NiRuLaAs2 (100) surface (space group P4/nmm), 4.2 Å thick film
functional: PBEsol+DMFT
maximum dynamically screened moment of a d shell in the paramagnetic state: 0.334 Bohr magnetons
maximum short-time (τ = 0) d-shell moment: 1.570 Bohr magnetons
m*/m_band: 1.309

CsNiBr3 (space group P63/mmc), (11-20) surface, 7.4 Å film
functional: PBEsol+DMFT
maximum dynamically screened moment of a d shell in the paramagnetic state: 1.882 Bohr magnetons
maximum short-time (τ = 0) d-shell moment: 1.914 Bohr magnetons

ScCr2Te4 (space group C2/m)
functional: PBEsol+DMFT
maximum dynamically screened moment of a d shell in the paramagnetic state: 3.750 Bohr magnetons
maximum short-time (τ = 0) d-shell moment: 3.915 Bohr magnetons

Ni2PtCo (100) surface (space group I-4m2), 7.2 Å thick film
functional: PBEsol+DMFT
maximum dynamically screened moment of a d shell in the paramagnetic state: 1.776 Bohr magnetons
maximum short-time (τ = 0) d-shell moment: 1.949 Bohr magnetons
m*/m_band: 3.799

MnScLi2Se4 (space group P2/m), bismuth dopant on a selenium site (Bi(Se)) (next to 3 Li, 2 Mn and 1 Sc), 1 out of 16
functional: PBEsol+DMFT
maximum dynamically screened moment of a d shell in the paramagnetic state: 4.286 Bohr magnetons
maximum short-time (τ = 0) d-shell moment: 4.351 Bohr magnetons

CoRh4 (space group R-3m)
functional: PBEsol+DMFT
maximum dynamically screened moment of a d shell in the paramagnetic state: 0.943 Bohr magnetons
maximum short-time (τ = 0) d-shell moment: 1.734 Bohr magnetons
m*/m_band: 1.661

rock-salt YN (space group Fm-3m), Ru substituting for Y, 12.5% Ru
functional: PBEsol+DMFT
maximum dynamically screened moment of a d shell in the paramagnetic state: 0.573 Bohr magnetons
maximum short-time (τ = 0) d-shell moment: 1.557 Bohr magnetons

VScSb (100) surface (space group Pnma), 10.7 Å thick film
functional: PBEsol+DMFT
maximum dynamically screened moment of a d shell in the paramagnetic state: 3.601 Bohr magnetons
maximum short-time (τ = 0) d-shell moment: 3.747 Bohr magnetons

Ni2Mg3O6 (space group I4/mmm)
functional: PBEsol+DMFT
maximum dynamically screened moment of a d shell in the paramagnetic state: 0.923 Bohr magnetons
maximum short-time (τ = 0) d-shell moment: 1.371 Bohr magnetons
m*/m_band: 4.513

FeSrBaO4 (space group Cmcm)
functional: PBEsol+DMFT
maximum dynamically screened moment of a d shell in the paramagnetic state: 3.766 Bohr magnetons
maximum short-time (τ = 0) d-shell moment: 3.919 Bohr magnetons

In4MnMgSe8 (space group R3m)
functional: PBEsol+DMFT
remark: not the ground state
maximum dynamically screened moment of a d shell in the paramagnetic state: 4.507 Bohr magnetons
maximum short-time (τ = 0) d-shell moment: 4.548 Bohr magnetons

Fe2RbTe3 (space group C2221), rhodium dopant on an iron site (Rh(Fe)), 1 out of 8
functional: PBEsol+DMFT
maximum dynamically screened moment of a d shell in the paramagnetic state: 2.592 Bohr magnetons
maximum short-time (τ = 0) d-shell moment: 2.807 Bohr magnetons